Calculated properties

- CuMoTi₆(100) (I4/mmm), d_slab = 4.3 Å: HSE06 density of states N(E) averaged over approximately E_F ± 0.2 eV 0.794 states/eV per atom
- AlCu₃Ti₂(010) (Cmmm), d_slab = 12.7 Å: r2SCAN density of states N(E) averaged over approximately E_F ± 0.2 eV 0.601 states/eV per atom, near-E_F spin polarization 15.29 %, maximum spin magnetic moment on a single atom 0.666 μB
- Pb2HgS3 (C2/m), (001) surface, 12.0 Å film: HISS+SOC calculated E_gap 1.71 eV
- N₈NbTa₇ (P6̄m2): PET-OMat-S (machine-learned potential) Hill shear modulus 178.6 GPa, Hill-averaged Young's modulus 457.4 GPa, maximum zone-centre vibrational frequency of the computational cell 633.7 1/cm, ΔH_mix relative to NbN (P63/mmc) and TaN (P63/mmc) -3.779 meV atom⁻¹, ν_H 0.281, aggregate compressional wave velocity V_P 6.427 km s⁻¹
- CaCsI₃ (Cmcm), tellurium dopant on an iodine site (5-fold site), 1 out of 18: BEEF-vdW (remark: doubtful: it includes the strain energy of another functional's geometry) substitution energy E_sub 2.24 eV
- RuSiZn₂, thin (101̄0)-oriented layer, ~10 Å thick, indexed on the ordered crystal's axes, outermost Ru replaced by Rh: HSE06 calculated E_gap 0.00 eV
- Mn2Zn5, (001) film, about 10 Å thick ({11-23} on the underlying hexagonal axes): LDA (remark: not the ground state) E_vac − E_F 3.50 eV
- AgZn₂Zr(110) (Fm3̄m), d_slab = 4.5 Å: r2SCAN E_vac − E_F 4.09 eV
- PtS₆SnZr (Cm), neutral tin vacancy, 36-atom host supercell: HSE06 calculated largest energy gap near the Fermi level 1.180 eV, calculated occupied-unoccupied gap 1.180 eV
- Ti3TaCoAl5 (P4mm), (110) surface, 4.0 Å film: PBEsol+DMFT calculated E_gap 0.00 eV
- MAX-phase GaNTi₂, lead dopant on a titanium site, 25% Pb substitution: r2SCAN a-axis lattice constant 3.120 Å, c-axis lattice parameter 14.81 Å, average bond length at the dopant site (3 nearest neighbors) 3.072 Å, per-atom volume change ΔV/V_0 21.09 %
- Ga2Al4P3As3 (Pm), neutral Al vacancy (site 1 of 4), 24-atom cell: LDA (remark: doubtful) net μ_spin per cell 0.000 μB, maximum spin magnetic moment on a single atom 0.000 μB
- TiRh2 (Cmmm), (010) surface, 11.8 Å film: r2SCAN average nearest-neighbor distance 2.621 Å, slab thickness d between the centres of the outermost atoms 9.866 Å, minimum atomic pair distance r_min 2.573 Å
- MgCdZn4S6 (R3m), neutral Zn-on-Cd antisite, 48-atom cell: HSE06 calculated largest energy gap near the Fermi level 2.978 eV, calculated occupied-unoccupied gap 2.978 eV
- Cs2PdTe2 (Immm), (010) surface, 8.2 Å film: HSEsol+SOC IP 4.07 eV
- Ag₄Au(101̄1) (R3̄m), d_slab = 9.9 Å: r2SCAN specific surface energy 1.03 J m⁻²